Formula & Symmetry & Case & Method & Remark & Result \\
\hline
trigonal YOF & - & point defect W_i & HSE06 & this charge state isn't settled & distance from the W atom to its nearest neighbour, O (charge 0) 2.24 Å \\
ferroelectric LiNbO3 & - & point defect W_i & DD-RSH-CAM & - & distance from the W atom to its nearest neighbour, O (charge +1) 2.03 Å; distance from the W atom to its nearest neighbour, O (charge 0) 2.09 Å \\
cubic Y2O3 & - & point defect W_Y, substitutional site 8a, coordination number 6 with O ligands, mean bond length at the site 2.28 Å & HSE06 & - & distance from the W atom to its nearest neighbour, O (charge +3) 1.94 Å; displacement of the W atom from the lattice site (charge +3) 0.00 Å; distance from the W atom to its nearest neighbour, O (charge +2) 2.01 Å; displacement of the W atom from the lattice site (charge +2) 0.00 Å; distance from the W atom to its nearest neighbour, O (charge +1) 2.06 Å; displacement of the W atom from the lattice site (charge +1) 0.00 Å \\
α-quartz GeO2 & #152 & point defect W_i & DD-RSH-CAM & this charge state isn't settled & distance from the W atom to its nearest neighbour, O (charge +5) 1.80 Å; distance from the W atom to its nearest neighbour, O (charge +4) 1.67 Å; distance from the W atom to its nearest neighbour, O (charge +2) 1.73 Å \\
tetragonal PbTiO3 & #99 & point defect W_i & r2SCAN & this charge state isn't settled & distance from the W atom to its nearest neighbour, O (charge 0) 2.05 Å \\
rutile SnO2 & P42/mnm & interstitial W & DD-RSH-CAM & the guest may have taken a host atom's site; this charge state isn't settled & distance from the W atom to its nearest neighbour, O (charge +6) 1.76 Å; distance from the W atom to its nearest neighbour, O (charge +5) 1.77 Å \\
tetragonal HfO2 & #137 & point defect W_Hf & r2SCAN & this charge state isn't settled & distance from the W atom to its nearest neighbour, O (charge -2) 2.04 Å; displacement of the W atom from the lattice site (charge -2) 0.45 Å \\
rutile TiO2 & P42/mnm & interstitial W & r2SCAN & the guest may have taken a host atom's site; this charge state isn't settled & distance from the W atom to its nearest neighbour, O (charge +6) 1.80 Å; distance from the W atom to its nearest neighbour, O (charge +4) 1.84 Å \\
triclinic ordered Hf0.5Zr0.5O2 & #2 & point defect W_Hf, alloy with an ordered atomic arrangement & HSE06 & - & distance from the W atom to its nearest neighbour, O (charge -1) 2.04 Å; displacement of the W atom from the lattice site (charge -1) 0.11 Å; distance from the W atom to its nearest neighbour, O (charge -2) 2.11 Å; displacement of the W atom from the lattice site (charge -2) 0.18 Å \\
B-Ta2O5 & #15 & point defect W_Ta & r2SCAN & - & distance from the W atom to its nearest neighbour, O (charge -3) 1.97 Å; displacement of the W atom from the lattice site (charge -3) 0.29 Å \\
rhombohedral ordered PbZr0.5Ti0.5O3 & #160 & point defect W_Ti & DD-RSH-CAM & this charge state isn't settled & distance from the W atom to its nearest neighbour, O (charge +2) 1.83 Å; displacement of the W atom from the lattice site (charge +2) 0.07 Å; distance from the W atom to its nearest neighbour, O (charge -4) 1.96 Å; displacement of the W atom from the lattice site (charge -4) 0.11 Å \\
Dy2O3 & Ia-3 & W on Dy's site, on the 8a site with 6 O neighbours at a mean 2.28 Å & HSE06 & - & distance from the W atom to its nearest neighbour, O (charge 0) 2.17 Å; displacement of the W atom from the lattice site (charge 0) 0.00 Å \\
cubic Sc2O3 & #206 & point defect W_Sc, substitutional site 8a, coordination number 6 with O ligands, mean bond length at the site 2.12 Å & DD-RSH-CAM & - & distance from the W atom to its nearest neighbour, O (charge 0) 2.14 Å; displacement of the W atom from the lattice site (charge 0) 0.00 Å; distance from the W atom to its nearest neighbour, O (charge -1) 2.13 Å; displacement of the W atom from the lattice site (charge -1) 0.20 Å \\
LiNbO3-type LiTaO3 & - & point defect W_i & DD-RSH-CAM & the guest may have taken a host atom's site & distance from the W atom to its nearest neighbour, O (charge +6) 1.82 Å; distance from the W atom to its nearest neighbour, O (charge +5) 1.83 Å; distance from the W atom to its nearest neighbour, O (charge +4) 1.96 Å; distance from the W atom to its nearest neighbour, O (charge +3) 2.09 Å; distance from the W atom to its nearest neighbour, O (charge +2) 2.11 Å \\
hexagonal La2O3 & #164 & point defect W_La & r2SCAN & - & distance from the W atom to its nearest neighbour, O (charge -1) 1.98 Å; displacement of the W atom from the lattice site (charge -1) 1.05 Å; distance from the W atom to its nearest neighbour, O (charge -3) 1.94 Å; displacement of the W atom from the lattice site (charge -3) 0.61 Å \\
alpha-Al2O3 & - & point defect W_i & DD-RSH-CAM & - & distance from the W atom to its nearest neighbour, O (charge +6) 1.76 Å; distance from the W atom to its nearest neighbour, O (charge +2) 2.07 Å; distance from the W atom to its nearest neighbour, O (charge +1) 2.12 Å; distance from the W atom to its nearest neighbour, O (charge 0) 2.18 Å; distance from the W atom to its nearest neighbour, O (charge -2) 2.18 Å \\
α-Ga2O3 & #167 & point defect W_Ga & r2SCAN & - & distance from the W atom to its nearest neighbour, O (charge 0) 2.08 Å; displacement of the W atom from the lattice site (charge 0) 0.06 Å \\
tausonite (SrTiO3) & - & point defect W_i & DD-RSH-CAM & - & distance from the W atom to its nearest neighbour, O (charge +6) 1.76 Å; distance from the W atom to its nearest neighbour, O (charge +5) 1.86 Å; distance from the W atom to its nearest neighbour, O (charge +4) 1.90 Å; distance from the W atom to its nearest neighbour, O (charge +3) 1.86 Å; distance from the W atom to its nearest neighbour, O (charge +1) 2.07 Å; distance from the W atom to its nearest neighbour, O (charge 0) 2.08 Å \\
YAG (Y3Al5O12) & Ia-3d & interstitial W & r2SCAN & this charge state isn't settled & distance from the W atom to its nearest neighbour, O (charge +3) 2.01 Å; distance from the W atom to its nearest neighbour, O (charge +2) 2.00 Å \\
sinoite (Si2ON2) & - & point defect W_Si & HSE06 & - & distance from the W atom to its nearest neighbour, O (charge -1) 1.73 Å; displacement of the W atom from the lattice site (charge -1) 0.71 Å; distance from the W atom to its nearest neighbour, O (charge -2) 1.73 Å; displacement of the W atom from the lattice site (charge -2) 0.76 Å; distance from the W atom to its nearest neighbour, O (charge -3) 1.97 Å; displacement of the W atom from the lattice site (charge -3) 0.67 Å \\